PW91 run on HfSiO4 (Cmmm), (010) surface, 13.0 Å film (remark: doubtful: it includes the strain energy of another functional's geometry) finished: surface formation energy = 1.13 J/m²
PBE run on Co₂NiSi₆ (P3̄m1), Si-site As (next to 4 Co), 1 in 24 finished: ΔE_sub = 0.96 eV